DFT-LDA gives AlLuO₃ (space group R3̄) a formation energy per atom of -3.61 eV atom⁻¹. DFT (PBE) predicts that TiGeSi (space group C2/c) has a unit-cell parameter a of 4.932 Å, a cell length b of 8.475 Å, a unit cell dimension c of 4.996 Å, a density ρ of 5.426 g/cc, a mean nearest-neighbour (NN) spacing of 2.589 Å and a lattice parameter β (conventional cell) of 119.4 °. DFT (PBE) gives Fe₂Si₅ (space group P4/mmm) (+1.5% biaxial strain in the (001) plane) a strain perpendicular to the (001) plane of -0.575 %. PET-MAD-S 1.6 (machine-learned potential) predicts that HgCdCs₂H₆ (space group Fm3̄m) has a formation energy per atom of 0.01 eV atom⁻¹. DFT (PBE) predicts that Pt₃LaB (space group P6/mmm) has an atomic volume of 17.2 A^3/atom. DFT (PBEsol) gives NiFeO₂ (space group C2/m) a minimum first-shell distance around O of 2.052 Å and a maximum distance from O to its first-shell neighbors of 2.113 Å. DFT (PBE) gives PtHf₄Si₃ (space group Pm) (+4.5% biaxial strain in the (001) plane) a unit-cell parameter a of 5.553 Å, a cell length b of 3.982 Å, a unit cell dimension c of 6.764 Å, a density ρ of 11.03 g/cc, a mean nearest-neighbour (NN) spacing of 2.668 Å and a minimum first-shell distance around Hf of 2.757 Å. PET-OMAD-S (machine-learned potential) gives SnGe (space group I4̄m2) an atomic volume of 22.5 A^3/atom. SCAN predicts that GaIn₃O₆ (space group R3) has a calculated bandgap energy of 1.97 eV. DFT-LDA gives MoO₃ (space group Ama2) (on the lattice of CrO3) (remark: doubtful) a direction-averaged hole mass mh (harmonic mean) of 2.037 m_e. WC gives Sn₃HfS₈ (space group R3̄m) a formation energy per atom of -0.74 eV atom⁻¹. DFT (r2SCAN) predicts that Ni₂ThSi₂ (space group I4/mmm) (remark: without LO-TO splitting) has an ω_max(Γ) of 354 cm-1. rev-vdW-DF2 gives SnGeO₂ (space group Cmc2₁) a unit-cell parameter a of 4.700 Å, a cell length b of 4.902 Å, a unit cell dimension c of 11.45 Å, a density ρ of 5.621 g/cc and a mean nearest-neighbour (NN) spacing of 1.985 Å. DFT (PBE) gives CdCo2O3 (space group C2/m) (-1% biaxial strain in the (001) plane) an atomic volume of 10.6 A^3/atom. DFT (PBEsol) predicts that AlScO₃ (space group Cm) (-0.8% uniaxial strain along [100]) has a strain energy per atom of 0.261 meV per atom and a uniaxial stress (tension positive) of -1.024 GPa. DFT (PBE) gives a two-dimensional (2D) nanosheet of SnTiS₂Se₂ a vacuum work function of 5.95 eV.